Computed values

Compound & Method & Remark & Thermochemical threshold at 0 K [eV] \\
\hline
gas-phase dissociative electron attachment e⁻ + GaH3(NMe3) → GaH3⁻ + NMe3 & ωB97M-V//ωB97X-D3(BJ) & not checked against measurements & 0.81 \\